Computed values

Within GW (G0W0 from r2SCAN), YBO3 (space group Cmcm) is found to have a calculated band gap of 8.24 eV.
LiSrGe2 (space group Pnma) was studied in r2SCAN, where its calculated band gap equals 0.00 eV.
Within r2SCAN, Na2ZnSn3 (space group Pmc21) is found to have a calculated band gap of 0.00 eV.
PbPo (space group Fm-3m) was studied in HSE06 (remark: without spin-orbit coupling), where its calculated band gap equals 0.65 eV.